CaMg2Au4Ga (R-3m) by r2SCAN => electrons per atom (filled shells, Au 5d) 9.8, band centre from the Fermi level (filled shells, Au 5d) -5.01 eV, electrons per atom (filled shells, Ga 4s) 1.5, band centre from the Fermi level (filled shells, Ga 4s) -6.54 eV, electrons per atom (filled shells, Ga 4p) 2.8, band centre from the Fermi level (filled shells, Ga 4p) -4.10 eV
C3H14N2O11S2U (P-1) by r²SCAN+rVV10 => electrons per atom (filled shells, S 3p) 1.2, band centre from the valence band top (filled shells, S 3p) -5.88 eV
monoclinic Ni₂Pd₅Pt₂ (No. 12) by r2SCAN => electrons per atom (filled shells, Ni 3d) 8.6, band centre from the Fermi level (filled shells, Ni 3d) -2.18 eV, electrons per atom (filled shells, Pd 4d) 9.3, band centre from the Fermi level (filled shells, Pd 4d) -2.87 eV, electrons per atom (filled shells, Pt 5d) 9.0, band centre from the Fermi level (filled shells, Pt 5d) -3.14 eV
hexagonal Sc₆GaSn₂ (No. 189) by r2SCAN => electrons per atom (filled shells, Sc 3d) 1.8, band centre from the Fermi level (filled shells, Sc 3d) -1.34 eV, electrons per atom (filled shells, Ga 4s) 1.2, band centre from the Fermi level (filled shells, Ga 4s) -6.54 eV, electrons per atom (filled shells, Ga 4p) 3.0, band centre from the Fermi level (filled shells, Ga 4p) -1.78 eV
rhombohedral NaTl₄In₃Br₈ (No. 166) by r²SCAN+rVV10 => electrons per atom (filled shells, Br 4p) 5.4, band centre from the valence band top (filled shells, Br 4p) -2.93 eV
La2RuCu2 (C2/m) by r2SCAN => electrons per atom (filled shells, Cu 3d) 9.7, band centre from the Fermi level (filled shells, Cu 3d) -3.08 eV
trigonal AcSnRuO₆ (No. 163) by r2SCAN => electrons per atom (filled shells, Ac 6d) 0.9, band centre from the valence band top (filled shells, Ac 6d) -3.13 eV, electrons per atom (filled shells, Ac 5f) 0.4, band centre from the valence band top (filled shells, Ac 5f) -2.56 eV, electrons per atom (filled shells, Sn 5s) 0.6, band centre from the valence band top (filled shells, Sn 5s) -6.33 eV
SbSAt (Pnma) by r²SCAN+rVV10 => electrons per atom (filled shells, Sb 5s) 1.9, band centre from the valence band top (filled shells, Sb 5s) -8.14 eV, electrons per atom (filled shells, Sb 5p) 2.4, electrons per atom (filled shells, S 3p) 4.5, band centre from the valence band top (filled shells, S 3p) -2.77 eV, electrons per atom (filled shells, At 6p) 5.2
monoclinic Na₂NiGaO₄ (No. 10) by r²SCAN+U => electrons per atom (filled shells, O 2p) 5.1, band centre from the valence band top (filled shells, O 2p) -2.82 eV
orthorhombic Te₂SO₇ (No. 31) by r²SCAN+rVV10 => electrons per atom (filled shells, Te 5s) 1.5, band centre from the valence band top (filled shells, Te 5s) -8.25 eV, electrons per atom (filled shells, Te 5p) 1.8, band centre from the valence band top (filled shells, Te 5p) -4.91 eV, electrons per atom (filled shells, S 3p) 1.2, band centre from the valence band top (filled shells, S 3p) -6.37 eV
Rb3LiTh2Te6 (C2/m) by r²SCAN+rVV10 => electrons per atom (filled shells, Rb 4p) 6.0, band centre from the valence band top (filled shells, Rb 4p) -10.69 eV, electrons per atom (filled shells, Th 6d) 2.4, electrons per atom (filled shells, Th 5f) 0.6, band centre from the valence band top (filled shells, Th 5f) -0.58 eV, electrons per atom (filled shells, Te 5s) 1.7
tetragonal Cu₂MnGaS₄ (No. 121) by r2SCAN => electrons per atom (filled shells, Cu 3d) 9.6, band centre from the Fermi level (filled shells, Cu 3d) -2.11 eV, electrons per atom (filled shells, Mn 3d) 5.3, band centre from the Fermi level (filled shells, Mn 3d) -2.97 eV, electrons per atom (filled shells, Ga 4s) 1.0, band centre from the Fermi level (filled shells, Ga 4s) -8.51 eV
tetragonal La₂NiIr₃Al₄ (No. 115) by r2SCAN => electrons per atom (filled shells, La 5d) 2.1, band centre from the Fermi level (filled shells, La 5d) -2.95 eV, electrons per atom (filled shells, La 4f) 0.2, band centre from the Fermi level (filled shells, La 4f) -2.14 eV, electrons per atom (filled shells, Ni 3d) 8.9, band centre from the Fermi level (filled shells, Ni 3d) -2.06 eV
trigonal NiMnSbO₆ (No. 163) by r²SCAN+U => electrons per atom (filled shells, Ni 3d) 8.1, band centre from the Fermi level (filled shells, Ni 3d) -2.85 eV, electrons per atom (filled shells, Mn 3d) 4.8, band centre from the Fermi level (filled shells, Mn 3d) -4.16 eV, electrons per atom (filled shells, Sb 5s) 0.7, band centre from the Fermi level (filled shells, Sb 5s) -8.14 eV
triclinic C₁₀H₈BCl₂N₂ (No. 2) by r²SCAN+rVV10 => electrons per atom (filled shells, C 2p) 2.5, band centre from the valence band top (filled shells, C 2p) -6.77 eV, electrons per atom (filled shells, H 1s) 0.6, band centre from the valence band top (filled shells, H 1s) -7.74 eV, electrons per atom (filled shells, B 2p) 1.3, band centre from the valence band top (filled shells, B 2p) -7.36 eV
Eu2CoAl4Ge2 (I4/mmm) by r2SCAN => electrons per atom (filled shells, Al 3p) 2.0, band centre from the Fermi level (filled shells, Al 3p) -3.63 eV, electrons per atom (filled shells, Ge 4s) 1.2, band centre from the Fermi level (filled shells, Ge 4s) -8.44 eV, electrons per atom (filled shells, Ge 4p) 2.9, band centre from the Fermi level (filled shells, Ge 4p) -2.56 eV
perovskite YbCoO₃ by r²SCAN+U => electrons per atom (filled shells, O 2p) 5.0, band centre from the valence band top (filled shells, O 2p) -2.87 eV
tetragonal ScZr₂In (No. 123) by r2SCAN => electrons per atom (filled shells, In 5p) 2.6, band centre from the Fermi level (filled shells, In 5p) -2.19 eV
tetragonal ThNi₂Ge₂ (No. 139) by r2SCAN => electrons per atom (filled shells, Ge 4s) 1.3, band centre from the Fermi level (filled shells, Ge 4s) -9.25 eV, electrons per atom (filled shells, Ge 4p) 3.0, band centre from the Fermi level (filled shells, Ge 4p) -3.47 eV
HgNbI6 (C2/m) by r²SCAN+rVV10 => electrons per atom (filled shells, Hg 5d) 10, band centre from the valence band top (filled shells, Hg 5d) -6.35 eV, electrons per atom (filled shells, Nb 4d) 3.9, band centre from the valence band top (filled shells, Nb 4d) -2.52 eV, electrons per atom (filled shells, I 5p) 5.2, band centre from the valence band top (filled shells, I 5p) -1.96 eV
triclinic K₄(H₃AsO₄)(HSO₄)₂(SO₄) (No. 2) by r2SCAN => electrons per atom (filled shells, K 3p) 6.0, band centre from the valence band top (filled shells, K 3p) -10.80 eV, electrons per atom (filled shells, H 1s) 0.4, band centre from the valence band top (filled shells, H 1s) -7.78 eV, electrons per atom (filled shells, As 4s) 0.6, band centre from the valence band top (filled shells, As 4s) -9.71 eV
orthorhombic Sr₂Pd₄Ga₃ (No. 64) by r2SCAN => electrons per atom (filled shells, Pd 4d) 9.4, band centre from the Fermi level (filled shells, Pd 4d) -3.26 eV, electrons per atom (filled shells, Ga 4s) 1.3, band centre from the Fermi level (filled shells, Ga 4s) -6.53 eV, electrons per atom (filled shells, Ga 4p) 2.3, band centre from the Fermi level (filled shells, Ga 4p) -2.81 eV
triclinic LiNb₂Po₄OCl₁₀ (No. 1) by r²SCAN+rVV10 => electrons per atom (filled shells, Nb 4d) 3.0, band centre from the Fermi level (filled shells, Nb 4d) -5.10 eV, electrons per atom (filled shells, Po 6p) 3.6, band centre from the Fermi level (filled shells, Po 6p) -2.76 eV, electrons per atom (filled shells, O 2p) 4.7, band centre from the Fermi level (filled shells, O 2p) -5.64 eV
rhombohedral Mg₂AgZn₃ (No. 166) by r2SCAN => electrons per atom (filled shells, Ag 4d) 9.8, band centre from the Fermi level (filled shells, Ag 4d) -5.79 eV, electrons per atom (filled shells, Zn 3d) 10, band centre from the Fermi level (filled shells, Zn 3d) -7.90 eV
monoclinic C₁₃H₁₁CdCl₂NO₅ (No. 4) by r²SCAN+rVV10 => electrons per atom (filled shells, C 2p) 2.7, band centre from the valence band top (filled shells, C 2p) -4.73 eV, electrons per atom (filled shells, O 2p) 4.8, band centre from the valence band top (filled shells, O 2p) -3.24 eV, electrons per atom (filled shells, Cl 3p) 5.7, band centre from the valence band top (filled shells, Cl 3p) -1.25 eV
LaCuZn11 (C2/m) by r2SCAN => electrons per atom (filled shells, La 5d) 3.5, band centre from the Fermi level (filled shells, La 5d) -2.10 eV, electrons per atom (filled shells, La 4f) 0.2, band centre from the Fermi level (filled shells, La 4f) -1.90 eV, electrons per atom (filled shells, Cu 3d) 9.8, band centre from the Fermi level (filled shells, Cu 3d) -3.37 eV
monoclinic Zr₂CoPdCu (No. 11) by r2SCAN => electrons per atom (filled shells, Zr 4d) 3.1, band centre from the Fermi level (filled shells, Zr 4d) -2.39 eV, electrons per atom (filled shells, Co 3d) 7.9, band centre from the Fermi level (filled shells, Co 3d) -2.18 eV, electrons per atom (filled shells, Pd 4d) 9.2, band centre from the Fermi level (filled shells, Pd 4d) -4.01 eV
MgCdS2 (P1) by r2SCAN => electrons per atom (filled shells, Cd 4d) 10, band centre from the valence band top (filled shells, Cd 4d) -7.38 eV, electrons per atom (filled shells, S 3p) 5.3, band centre from the valence band top (filled shells, S 3p) -1.73 eV
WP4O12 (C2/m) by r²SCAN+U => electrons per atom (filled shells, W 5d) 3.5, band centre from the valence band top (filled shells, W 5d) -3.86 eV, electrons per atom (filled shells, P 3p) 1.0, band centre from the valence band top (filled shells, P 3p) -6.77 eV, electrons per atom (filled shells, O 2p) 4.8, band centre from the valence band top (filled shells, O 2p) -4.50 eV
trigonal LiIrTeO₆ (No. 163) by r2SCAN => electrons per atom (filled shells, O 2p) 4.9, band centre from the Fermi level (filled shells, O 2p) -3.98 eV
Y3Rh4In4 (Immm) by r2SCAN => electrons per atom (filled shells, In 5p) 2.1, band centre from the Fermi level (filled shells, In 5p) -3.02 eV
monoclinic Ca₂NiGa₂ (No. 12) by r2SCAN => electrons per atom (filled shells, Ni 3d) 9.0, band centre from the Fermi level (filled shells, Ni 3d) -1.75 eV, electrons per atom (filled shells, Ga 4s) 1.5, band centre from the Fermi level (filled shells, Ga 4s) -6.12 eV, electrons per atom (filled shells, Ga 4p) 2.8, band centre from the Fermi level (filled shells, Ga 4p) -1.91 eV